Within PBE+D3, a two-dimensional crystal of ordered Sb2Se0.5S2.5 (space group Cm) (N = 2 layers) (remark: doubtful) is found to have an E_vac − E_CBM of 5.06 eV.

Within HSE06@PBE, the (111) surface of diamond cubic Si (space group Fd-3m) (18.9 Å film, hydrogen-capped) is found to have an E_vac − E_CBM of 3.61 eV.

the zircon GdVO4 (110) surface (7.7 Å thick) was studied in LAK, where its E_vac − E_CBM equals 4.68 eV.

the ordered Cd0.5Zn0.5F2 (100) surface (space group Cmmm) (13.9 Å thick) was studied in RPBE, where its E_vac − E_CBM equals 5.46 eV.